Calculated properties

We ran r²SCAN on Hg₃AsS₄Br (No. 186) and found that its volume is 26.1 Å³ per atom.

When ThTaN₃ (No. 62) is calculated with r²SCAN, the shear modulus is 141 GPa and the Young's modulus is 358 GPa.

We ran r2SCAN+rVV10 on Cs₂AuBi (No. 51) and found that its magnetic moment is 0.00 μB per atom.

When Co₁₈In (No. 148) is calculated with r²SCAN, the volume is 11.3 Å³ per atom.

When Rb₂PtSe₂ (No. 71) is calculated with r2SCAN+rVV10, the volume is 28.8 Å³ per atom.

We ran r2SCAN+U on CoMnSiO₄ (No. 9) and found that its density is 4.10 g/cm³.

We ran r2SCAN+D4 on BiSb₂S₂ (No. 12) and found that its magnetic moment is 0.00 μB per atom.

We ran HSE06 on beta-Ag₃VO₄ and found that its theoretical least direct gap is 2.35 eV.